| formula | space group | functional | absorption of a small sphere in water (400 to 700 nm) [μm²/μm³] | absorption of a small sphere in water (700 to 1350 nm) [μm²/μm³] |
|---|---|---|---|---|
| Ta2Nb3W3 | Immm | DFT-r2SCAN | 12 | 4.7 |